Compound  Space group  Method  Formation energy [eV/atom]
Pb2WO5  C2/m, no. 12  r2SCAN+U  -1.8
YRhP  P-62m, no. 189  r2SCAN  -1.3
ZnHfO3  R3c  HSE06  -2.7
FeRuAl2  Fm-3m, no. 225  LDA  -0.5
PtRhO4  Cmmm, no. 65  r2SCAN  -0.8
TiCl  P-3m1, no. 164  vdW-DF-cx  -1.2
Nb3B  Pm-3n  r2SCAN  0.2
Na2LiHg  F-43m, no. 216  r2SCAN  -0.1